Calculated properties

| Formula | Space group | Functional | Remark | net magnetic moment μ [Bohr magnetons per atom] |
|---|---|---|---|---|
| monoclinic CuPO₄ | #15 | r²SCAN+U | - | 0.00 |
| monoclinic Ta₃MoSe₈ | #6 | optB86b-vdW | - | 0.00 |
| tetragonal ZnBeSe₂ | #122 | DFT-HSE06 | - | 0.00 |
| orthorhombic Rh₂GeAs | #26 | r²SCAN+rVV10 | - | 0.00 |
| orthorhombic Pt₂RhGe | #69 | DFT-r2SCAN | - | 0.00 |
| orthorhombic CaPb₆Sn₂ | #71 | DFT-r2SCAN | - | 0.00 |
| GaTe | R3m | r²SCAN+D4 | - | 0.00 |
| MgMn3Cr8O16 | P-4m2 | r²SCAN+U | the magnetic order is undecided | 0.11 |